Calculated properties

* Zr-Ir compound ZrIr2 (Cmmm, No. 65): vdW-DF-C09 N(E) within ~0.2 eV of EF 0.612 states/eV per atom